DFT results

Crystal	Space group	System	Method	Remark	Result
HfAs	R3m, No. 160	Ta atom occupying a Hf lattice site (Ta_Hf) (site 2 of 2), 1 of 14 replaced	SOGGA	-	substitutional energy 1.5 eV
La5Ti2O12	C2/m, No. 12	neutral vacancy on the Ti sublattice (V_Ti), 38 atoms per supercell, pure elements as reference	DFT (PBEsol)	-	energy of formation 15.3 eV
scheelite-type ZrSiO4	-	K atom occupying a Zr lattice site (K_Zr), 1 of 4 replaced	TASK	-	net magnetic moment of the simulation cell (spin only) 3 Bohr magnetons; maximum local spin moment 0.438 Bohr magnetons
Sn2Se3Te	Pmn21, No. 31	ultrathin sheet, 1 layer thick	r2SCAN+D3(BJ)-ATM	-	E_form -0.3 eV per atom
Ga4NPAs2	I-42m, No. 121	-	AM05	-	calculated band gap 0.3 eV
Mg4Zn3CdTe8	C2	-	PET-OMat-S+D3(BJ) (machine-learned potential)	-	bulk modulus B 42 GPa
RbCrSnSe4	Pm, No. 6	neutral vacancy on the Se sublattice (V_Se) (site 1 of 4), calculated in a cell of 28 atoms	r2SCAN+rVV10	doubtful: the moment doesn't fit the electron count, so bands are partly filled on this k-mesh	net magnetic moment of the simulation cell (spin only) 10.5 Bohr magnetons; maximum local spin moment 3.138 Bohr magnetons
orthorhombic ZnSiN2	Pna21, No. 33	Bi atom occupying a Zn lattice site (Bi_Zn), 1 of 8 replaced	GAM	doubtful: it includes the strain energy of another functional's geometry	substitutional energy 5.1 eV
Y5CN4(11-20) surface	R-3m, No. 166	d_slab = 3.4 Å	DFT (PBEsol)	-	⟨d_NN⟩ 2.157 angstrom; slab thickness between the outermost nuclei 1.549 angstrom; smallest interatomic separation 2.137 angstrom
TiVGe(001) surface	P4/nmm, No. 129	d_slab = 7.0 Å	r2SCAN meta-GGA	-	surface energy σ 1.9 J/m^2
LaY2Mn4Sn4	Immm, No. 71	-	r2SCAN meta-GGA	-	net spin moment 1.4 μ_B/atom
Ba2SrAg(010) surface	Pnma, No. 62	d_slab = 5.5 Å	r2SCAN+rVV10	-	electron work function 2.3 eV
Al2AsSb	R-3m, No. 166	-	MS1	-	N(E) within ~0.4 eV of E_F 0.340 states/eV per atom
BaNiAuP(100) surface	P4/nmm, No. 129	d_slab = 5.8 Å	MVS	-	electron work function 3.0 eV
Ga2SeS	P-3m1, No. 164	ultrathin sheet, 2L	PBEsol+D3(BJ)	-	EA 3.9 eV
BaCaCuO3(100) surface	C2/m, No. 12	d_slab = 18.6 Å	r2SCAN+D3(BJ)-ATM	-	N(E) within ~0.2 eV of E_F 0.113 states/eV per atom
Ba4SrAu2O8	I4/mmm, No. 139	neutral vacancy on the Ba sublattice (V_Ba), calculated in a cell of 60 atoms	r2SCAN meta-GGA	-	mean radial displacement of the defect's first coordination shell (positive outward) -0.029 angstrom; maximum displacement of a host atom from its unrelaxed position 2.877 angstrom
SrB2PtO6	R-3, No. 148	-	DFT (PBEsol)	-	elastic constant C13 91.75 GPa; elastic constant C33 133.2 GPa; elastic constant C44 43.19 GPa; isotropic Poisson ratio (VRH) 0.335
PtPd5	C2/m	neutral Pd vacancy (site 3 of 3), 36-atom cell, Pt-rich	PET-OMat-S (machine-learned potential)	-	energy of formation 1.1 eV
Ta6IrRh	Pm-3, No. 200	-	r2SCAN meta-GGA	-	ρ_calc 16.84 g/cm³; ⟨d_NN⟩ 2.646 angstrom; average distance d_avg from Ir to the 12 nearest atoms 2.875 angstrom; average distance d_avg from Rh to the 12 nearest atoms 2.876 angstrom
Pb7HgTe8	Pmmm	Se substituting for Te (site 1 of 5), 1 in 16	PET-OMat-S (machine-learned potential)	-	substitutional energy -0.3 eV
Pt2Cu	P-1	neutral Pt vacancy (site 2 of 4), 36-atom cell, Pt-rich	r2SCAN meta-GGA	-	energy of formation 1.3 eV
Y3PtPd2In3(10-10) surface	P-62m, No. 189	d_slab = 6.6 Å	r2SCAN meta-GGA	-	electron work function 3.1 eV
Lu2ScAlO6	R3, No. 146	Pb atom occupying a Sc lattice site (Pb_Sc), 1 of 4 replaced	PET-OMat-S (machine-learned potential)	-	substitutional energy 7.5 eV
Ca2SiTeSe3	Amm2, No. 38	-	HSE06 hybrid DFT	doubtful: it includes the strain energy of another functional's geometry	E_form -1.2 eV per atom
TaWO4	Pmn21, No. 31	-	r2SCAN meta-GGA	-	unit cell dimension a 2.766 angstrom; unit-cell edge length b 9.934 angstrom; c 4.967 angstrom; ρ_calc 10.43 g/cm³; ⟨d_NN⟩ 1.979 angstrom; smallest interatomic separation 1.945 angstrom
Ga5Al3As2Sb6	Pm, No. 6	Se atom occupying an As lattice site (Se_As) (next to 2 Al and 2 Ga), 1 of 4 replaced	r2SCAN+D3(BJ)	doubtful: it includes the strain energy of another functional's geometry	substitutional energy 0.1 eV
In3SbSe2	I4/mmm, No. 139	neutral Se-on-Sb antisite (Se_Sb), calculated in a cell of 30 atoms	DFT-LDA	-	N(E) within ~0.4 eV of E_F 0.329 states/eV per atom
HfGeN2O(010) surface	Cc, No. 9	d_slab = 9.3 Å	DFT-LDA	doubtful: the cells may differ in a second way, such as a distortion that only some of them made, so their differences needn't come from the stated change	calculated direct gap E_g,dir 1.817 eV
SrPd2Zn	C2/m, No. 12	neutral vacancy on the Pd sublattice (V_Pd), 36 atoms per supercell, pure elements as reference	PET-OMat-S (machine-learned potential)	-	energy of formation 1.8 eV
VRh2Ga	P4/mmm, No. 123	neutral vanadium-on-Ga antisite, 32 atoms per supercell, pure elements as reference	DFT (PBEsol)	-	energy of formation 0.8 eV
Ag2CuIn4(100) surface	C2/m, No. 12	d_slab = 11.9 Å	MACE-MPA-0 (machine-learned potential)	-	surface energy σ 0.7 J/m^2